| Formula | Case | Functional | Remark | Result |
|---|---|---|---|---|
| amorphous SiO2 surface bearing 4.1 OH groups per nm² | reaction Mo(cht)(CO)3 → Mo(cht)(CO)2* + CO (Mo(cht)(CO)3 = tricarbonyl(cycloheptatriene)molybdenum) at a full inhibitor layer of butylphosphonic acid (bound by BuPO3H2 + OH* → PC4H10O3* + H2O; 3.4 per nm²), less one molecule per cell,, 1.45 nm² cell | r2SCAN+rVV10 | not checked against measurements; a spectator ligand has slipped on or left its metal; one patch of a glass that a learned potential made; the slab has a lower form | reaction energy from the separated reactants to the adsorbed products 1.36 eV; ΔE, separated reactants → separated products 1.52 eV |
| hydroxylated monoclinic ZrO2(-111), with 4.5 bridging OH per nm² | reaction O-H* + MoCl5 → O-MoCl4* + HCl, 1.33 nm² cell | r2SCAN+rVV10 | - | H–Cl separation at the saddle point for the bond that forms 1.62 angstrom; Mo–O separation at the saddle point for the bond that forms 1.91 angstrom; dTS(O–H) of the bond cleaved in the reaction 1.11 angstrom; lower bound on the magnitude of the imaginary vibrational frequency at the transition state 260 1/cm |